First-principles data

compound; space group; case; functional; remark; result
LuSBr; Pmmn; I substituting for S, 1 in 8; HSE06+D3(BJ); doubtful: it includes the strain energy of another functional's geometry; substitution energy 2.6 eV
Mn2Te3; P63/mcm; -; HSE06; -; maximum spin magnetic moment on a single atom 4.023 μB